r²SCAN on HSE06 geometries gives the N_O-In_Zn associate in ZnO (zinc monoxide) (charge +1, spin 1/2, about C1 symmetry, nucleus: Zn with 3 O at 1.95 to 1.99 Å and 1 N at 1.99 Å, 1.99 Å from the atom with the most spin) (remark: the isotropic part lacks core polarization) an isotropic hyperfine coupling constant of ⁶⁷Zn of -17.4 MHz and a ⁶⁷Zn anisotropic hyperfine constant b (A∥ = a + 2b) of 4.18 MHz.